crystal, system, method, result
"reactant complex (RC) for IrCl3 + HN(CH3)2 → Ir(N(CH3)2)Cl2 + HCl (protolysis, gas phase)", triplet, ωB97X-D3(BJ), r_Ir–Cl (bond cleaved in the reaction) 2.26 Å; Ir-Cl Mayer bond order (bond broken by the reaction) 0.92; r_H–N (bond cleaved in the reaction) 1.02 Å; H-N Mayer bond order (bond broken by the reaction) 0.94; distance between the Ir and N atoms that become bonded in the reaction 2.10 Å; Mayer bond order of the Ir–N bond formed in the reaction 0.54
the reactant complex of the gas-phase abstraction IrCl(CO)3 + SiCl3 → Ir(CO)3 + SiCl4, doublet, ωB97X-D3(BJ), r_Ir–Cl (bond cleaved in the reaction) 2.34 Å; Ir-Cl Mayer bond order (bond broken by the reaction) 0.77; distance between the Si and Cl atoms that become bonded in the reaction 3.33 Å; Mayer bond order of the Si–Cl bond formed in the reaction 0.06